## Fe$_{4}$P (Pm-3m, no. 221)
MACE-MPA-0 (machine-learned potential) results
G$_{Hill}$: 59.44 GPa
E$_{VRH}$: 157.3 GPa
elastic stiffness coefficient c$_{11}$: 358.3 GPa
elastic stiffness coefficient c$_{12}$: 42.81 GPa
elastic stiffness coefficient c$_{44}$: 26.58 GPa
experiment: Fe4P (amorphous): Young's modulus 130 GPa

## Mo$_{3}$W (P2/m, no. 10)
PET-MAD-S 1.6 (machine-learned potential) results
G$_{Hill}$: 104.2 GPa
E$_{VRH}$: 264.1 GPa

## Si$_{9}$Sn (I-4m2, no. 119)
GGA-PBEsol results
G$_{Hill}$: 55.06 GPa
E$_{VRH}$: 136.2 GPa
elastic stiffness coefficient c$_{11}$: 168.8 GPa
elastic stiffness coefficient c$_{12}$: 32.42 GPa
elastic stiffness coefficient c$_{13}$: 58.25 GPa

## Cd2SSe (P4/mmm)
SevenNet-l3i5 (machine-learned potential) results
G$_{Hill}$: 28.19 GPa
E$_{VRH}$: 74.21 GPa
elastic stiffness coefficient c$_{11}$: 104.4 GPa
elastic stiffness coefficient c$_{12}$: 49.06 GPa
elastic stiffness coefficient c$_{13}$: 48.12 GPa
elastic stiffness coefficient c$_{33}$: 107.0 GPa

## rhombohedral graphite (C) (R-3m), started as R-3m (form 2)
rev-vdW-DF2 results
G$_{Hill}$: 116.3 GPa
E$_{VRH}$: 280.5 GPa
elastic stiffness coefficient c$_{11}$: 1060 GPa
elastic stiffness coefficient c$_{12}$: 189.6 GPa
elastic stiffness coefficient c$_{13}$: -3.90 GPa
elastic stiffness coefficient c$_{33}$: 40.50 GPa
experiment: C (diamond, Fd-3m): shear modulus 535.7 GPa, Young's modulus 1141 GPa

## CdTe (cadmium telluride)
PET-OMAD-S (machine-learned potential) results
G$_{Hill}$: 13.47 GPa
E$_{VRH}$: 36.41 GPa
elastic stiffness coefficient c$_{11}$: 51.40 GPa
elastic stiffness coefficient c$_{12}$: 35.46 GPa
elastic stiffness coefficient c$_{44}$: 19.15 GPa
ν (Hill average): 0.351
experiment: shear modulus 14.2 GPa, Young's modulus 35.9 GPa (ceramic, 298 K, hot pressed), C11 53.3 GPa (single crystal, 293 K, ultrasonic), C12 36.8 GPa (cubic, single crystal), C44 19.5 GPa, Poisson's ratio 0.41 (zincblende)

## Al$_{5}$CoTiW (P4/mmm, no. 123)
EAM (force field) results
G$_{Hill}$: 35.49 GPa
E$_{VRH}$: 96.94 GPa
elastic stiffness coefficient c$_{11}$: 154.2 GPa
elastic stiffness coefficient c$_{12}$: 118.3 GPa
elastic stiffness coefficient c$_{13}$: 101.3 GPa
elastic stiffness coefficient c$_{33}$: 138.6 GPa

## Li$_{3}$As (lithium arsenide) (P6$_{3}$/mmc, no. 194)
DFT-LDA results
G$_{Hill}$: 33.67 GPa
E$_{VRH}$: 78.72 GPa
elastic stiffness coefficient c$_{11}$: 99.27 GPa
elastic stiffness coefficient c$_{12}$: 21.76 GPa
elastic stiffness coefficient c$_{13}$: 3.38 GPa

## In$_{4}$N$_{7}$Y$_{3}$ (C2/m, no. 12)
PET-OMat-S (machine-learned potential) results
G$_{Hill}$: 79.87 GPa
E$_{VRH}$: 203.8 GPa
ν (Hill average): 0.276
aggregate compressional wave velocity V$_{P}$: 6.025 km/s
v$_{t}$ (polycrystal): 3.354 km/s
elastic Debye temperature θ$_{D}$: 464.0 K

## LiNaSc$_{2}$Te$_{4}$ (P4/mmm, no. 123)
PET-OMAD-S (machine-learned potential) results
G$_{Hill}$: 28.26 GPa
E$_{VRH}$: 71.33 GPa
elastic stiffness coefficient c$_{11}$: 103.5 GPa
elastic stiffness coefficient c$_{12}$: 15.45 GPa
elastic stiffness coefficient c$_{13}$: 19.31 GPa
elastic stiffness coefficient c$_{33}$: 139.0 GPa

## InGaAs2N4 (P3m1)
PET-OMAD-S (machine-learned potential) results
G$_{Hill}$: 15.19 GPa
E$_{VRH}$: 43.78 GPa
elastic stiffness coefficient c$_{11}$: 164.4 GPa
elastic stiffness coefficient c$_{12}$: 161.6 GPa
elastic stiffness coefficient c$_{13}$: 74.10 GPa
elastic stiffness coefficient c$_{33}$: 181.9 GPa

## HfN$_{3}$TiZr (P3m1, no. 156)
SevenNet-l3i5 (machine-learned potential) results
G$_{Hill}$: 123.8 GPa
E$_{VRH}$: 319.7 GPa
elastic stiffness coefficient c$_{11}$: 399.3 GPa
elastic stiffness coefficient c$_{12}$: 167.4 GPa
elastic stiffness coefficient c$_{13}$: 189.8 GPa
elastic stiffness coefficient c$_{33}$: 407.1 GPa

## GaNbO$_{8}$Rb$_{8}$ (C2/m, no. 12)
SevenNet-l3i5 (machine-learned potential) results
G$_{Hill}$: 6.67 GPa
E$_{VRH}$: 17.69 GPa
ν (Hill average): 0.326
aggregate compressional wave velocity V$_{P}$: 2.591 km/s
v$_{t}$ (polycrystal): 1.315 km/s
elastic Debye temperature θ$_{D}$: 153.6 K

## Al$_{2}$Ga$_{2}$PSb$_{3}$ (Pm, no. 6)
MACE-MPA-0+D3(BJ) (machine-learned potential) results
G$_{Hill}$: 29.13 GPa
E$_{VRH}$: 75.67 GPa
ν (Hill average): 0.299
Vickers hardness (empirical model): 4.399 GPa
aggregate compressional wave velocity V$_{P}$: 4.689 km/s
v$_{t}$ (polycrystal): 2.512 km/s

## Si3GeSn2 (P3m1)
PET-OMat-S (machine-learned potential) results
G$_{Hill}$: 22.10 GPa
E$_{VRH}$: 58.31 GPa
elastic stiffness coefficient c$_{11}$: 80.00 GPa
elastic stiffness coefficient c$_{12}$: 28.57 GPa
elastic stiffness coefficient c$_{13}$: 46.53 GPa
elastic stiffness coefficient c$_{33}$: 87.38 GPa

## GeIr$_{3}$Nb$_{3}$Si$_{2}$Sn (Pm, no. 6)
PET-OMat-S (machine-learned potential) results
G$_{Hill}$: 33.97 GPa
E$_{VRH}$: 95.57 GPa
ν (Hill average): 0.407
aggregate compressional wave velocity V$_{P}$: 4.558 km/s
v$_{t}$ (polycrystal): 1.807 km/s
elastic Debye temperature θ$_{D}$: 234.3 K

## Ga$_{3}$InSSe$_{3}$ (P3m1, no. 156)
SevenNet-l3i5+D3(BJ) (machine-learned potential) results
G$_{Hill}$: 14.24 GPa
E$_{VRH}$: 37.79 GPa
elastic stiffness coefficient c$_{11}$: 78.04 GPa
elastic stiffness coefficient c$_{12}$: 36.09 GPa
elastic stiffness coefficient c$_{13}$: 15.63 GPa
elastic stiffness coefficient c$_{33}$: 51.16 GPa

## CuNi$_{2}$O$_{3}$ (Cmmm, no. 65)
MACE-MPA-0 (machine-learned potential) results
G$_{Hill}$: 91.99 GPa
E$_{VRH}$: 239.3 GPa
ν (Hill average): 0.301
aggregate compressional wave velocity V$_{P}$: 6.968 km/s
v$_{t}$ (polycrystal): 3.719 km/s
elastic Debye temperature θ$_{D}$: 583.5 K

## AlLaO$_{4}$Pb (I4mm, no. 107)
SevenNet-l3i5 (machine-learned potential) results
G$_{Hill}$: 46.87 GPa
E$_{VRH}$: 126.4 GPa
elastic stiffness coefficient c$_{11}$: 220.8 GPa
elastic stiffness coefficient c$_{12}$: 94.14 GPa
elastic stiffness coefficient c$_{13}$: 112.7 GPa
elastic stiffness coefficient c$_{33}$: 175.8 GPa

## CoIn$_{2}$N$_{4}$Ti (P-6m2, no. 187)
PET-OMat-S (machine-learned potential) results
G$_{Hill}$: 31.84 GPa
E$_{VRH}$: 88.49 GPa
elastic stiffness coefficient c$_{11}$: 196.6 GPa
elastic stiffness coefficient c$_{12}$: 124.6 GPa
elastic stiffness coefficient c$_{13}$: 107.0 GPa
elastic stiffness coefficient c$_{33}$: 151.7 GPa

## Al (aluminum)
PET-MAD-S 1.6 (machine-learned potential) results
G$_{Hill}$: 31.25 GPa
E$_{VRH}$: 83.33 GPa
E − E$_{hcp}$: -48.13 meV/atom
ν (Hill average): 0.334
aggregate compressional wave velocity V$_{P}$: 6.668 km/s
v$_{t}$ (polycrystal): 3.333 km/s
experiment: shear modulus 27 GPa (99.5% pure), Young's modulus 70 GPa (thin rod), Poisson's ratio 0.33 (fcc), longitudinal speed of sound 6.42 km/s (approximate), transverse speed of sound 3.04 km/s (approximate)

## InF$_{3}$ (indium(III) fluoride) (Pm-3m, no. 221), using the ScF$_{3}$ cell parameters
GGA-PBEsol results
G$_{Hill}$: 36.55 GPa
E$_{VRH}$: 100.8 GPa
elastic stiffness coefficient c$_{11}$: 333.1 GPa
elastic stiffness coefficient c$_{12}$: 42.15 GPa
elastic stiffness coefficient c$_{44}$: 6.72 GPa

## As$_{4}$NaScZn$_{4}$ (P2/m, no. 10)
PET-OMat-S (machine-learned potential) results
G$_{Hill}$: 34.22 GPa
E$_{VRH}$: 85.94 GPa
ν (Hill average): 0.256
aggregate compressional wave velocity V$_{P}$: 4.480 km/s
v$_{t}$ (polycrystal): 2.567 km/s
elastic Debye temperature θ$_{D}$: 312.2 K

## Cd$_{5}$Mg$_{3}$S$_{7}$Se (P3m1, no. 156)
MACE-MPA-0 (machine-learned potential) results
G$_{Hill}$: 15.13 GPa
E$_{VRH}$: 41.27 GPa
elastic stiffness coefficient c$_{11}$: 72.05 GPa
elastic stiffness coefficient c$_{12}$: 44.80 GPa
elastic stiffness coefficient c$_{13}$: 34.37 GPa
elastic stiffness coefficient c$_{33}$: 82.16 GPa